Computed values

Task: estimate the DD-RSH-CAM result for an O vacancy defect in SrAl$_2$GeO$_6$ (C2/c) (Wyckoff position 8f (0.14, 0.21, 0.7)) (remark: further charges may be stable).
Answer: (2+/0) transition level above the valence band 4.88 eV and (2+/0) transition level below the conduction band 3.25 eV

Q: What does HSE06 give for interstitial P in InAl$_2$P$_3$ (Cc)?
A: The (+/0) donor level above the valence band is 1.16 eV, the (+/0) donor level below the conduction band is 1.16 eV, the (0/-) acceptor level above the valence band is 1.27 eV and the (0/-) acceptor level below the conduction band is 1.05 eV.